Computed values

AlVW2O8 [P2/c] by r²SCAN+U → one-dimensional rms displacement of Al atoms at 0 K 0.043 Å, one-dimensional rms displacement of V atoms at 0 K 0.036 Å, one-dimensional rms displacement of W atoms at 0 K 0.026 Å, one-dimensional rms displacement of O atoms at 0 K 0.051 Å
MgAl2O4 [Cmcm], at 600 K by r²SCAN → median MFP of heat-carrying phonons 5.1 nm, median group velocity vg of the heat carriers 5.0 km s⁻¹, thermal-conductivity-weighted median phonon lifetime 0.99 ps